Calculated properties

Al3Ru4Mo (I4/mmm), neutral antisite ruthenium on the molybdenum sublattice (Ru_Mo), supercell size: 32 atoms, reference: pure elements by DFT (LDA) (remark: doubtful: it includes the strain energy of another functional's geometry) → formation energy 1.5 eV
AlGa3N2P2 (P3m1), carbon substituting for nitrogen (C_N) (next to 1 Al and 3 Ga), 1 out of 8 by WC (remark: doubtful: it includes the strain energy of another functional's geometry) → substitution energy 2.1 eV
Mg3Pd (P63/mmc), (11-20) surface, 11.5 Å film by r2SCAN+SOC (remark: doubtful: it includes the strain energy of another functional's geometry) → surface energy 0.9 J/m²
Ca2Sn2AsP, (110) film, about 12 Å thick by HISS+SOC → work function 4.1 eV